DFT results

Q: What does HSE06+D3(BJ) give for GaSe (space group C2/m)?
A: The lowest ω_opt(Γ) (< 0 if imaginary) is 54.13 cm^-1.

Q: What does PBEsol give for Sc2CuAgSe4 (space group Cm)?
A: The lowest ω_opt(Γ) (< 0 if imaginary) is 58.73 cm^-1.

Task: estimate the PBEsol result for Ag2SnSeTe2 (space group Cmc21).
Answer: lowest ω_opt(Γ) (< 0 if imaginary) 20.96 cm^-1, isotropic average of the lattice thermal conductivity tensor at 300 K 0.897 W/m·K and Tr(κ_L)/3 at 300 K with zero isotopic mass variance 0.900 W/m·K

Q: What does BEEF-vdW give for Ra2YPO6 (space group Fm-3m)?
A: The lowest ω_opt(Γ) (< 0 if imaginary) is 108.5 cm^-1.

Q: What does PET-OMat-S (machine-learned potential) give for rock-salt TaC (space group Fm-3m) (-1.5% biaxial strain in the (110) plane, other dimensions held)?
A: The lowest ω_opt(Γ) (< 0 if imaginary) is 539.0 cm^-1.

Task: estimate the r2SCAN result for Mn2Ge (space group P63/mmc, #194) (under biaxial strain of -1% in the (0001) plane).
Answer: lowest ω_opt(Γ) (< 0 if imaginary) 124.9 cm^-1

Q: What does MACE-MPA-0 (machine-learned potential) give for Ru2Pt (space group Immm)?
A: The lowest ω_opt(Γ) (< 0 if imaginary) is 114.3 cm^-1.

Q: What does PET-OMAD-S+D3(BJ) (machine-learned potential) give for NaPt2Se3 (space group R-3m) (remark: doubtful: it relaxed to a cell whose proportions differ from the given one's by over 8%)?
A: The lowest ω_opt(Γ) (< 0 if imaginary) is 62.12 cm^-1.

Task: estimate the LDA result for Pb2Ge3C (space group Cm, #8) (at 6 GPa).
Answer: lowest ω_opt(Γ) (< 0 if imaginary) 38.27 cm^-1

Q: What does BEEF-vdW give for gold difluoride (space group Cmce, #64) (remark: doubtful: it relaxed to a cell whose proportions differ from the given one's by over 8%)?
A: The lowest ω_opt(Γ) (< 0 if imaginary) is -42.63 cm^-1.

Q: What does PBEsol give for TaW4 (space group R-3m, #166) (under biaxial strain of +2% in the (11-20) plane)?
A: The lowest ω_opt(Γ) (< 0 if imaginary) is 155.0 cm^-1.

Q: What does PBEsol give for V3Se (space group Pm-3n, #223) (fixed Nb3Se cell)?
A: The lowest ω_opt(Γ) (< 0 if imaginary) is 52.15 cm^-1.